| Formula | Symmetry | Method | Debye characteristic temperature from elastic data [K] |
|---|---|---|---|
| Na2Al2SSe3 | #5 | GGA-PBEsol | 189.0 |